At the rev-vdW-DF2 level, SiH3SiH2 adsorbed on the Mo(110) surface (remark: this method missed its lab check) shows a formation energy w.r.t. SiH4(g) + H2(g) of -2.25 eV. According to r²SCAN+rVV10//rev-vdW-DF2, CH3C(CH)NCHCH* on NiSi(010) (Ni/Si termination, cell with b < a < c) (remark: the same calculation in rev-vdW-DF2 missed its lab check) has a formation energy relative to CH4(g), NH3(g) and H2(g) of 4.76 eV.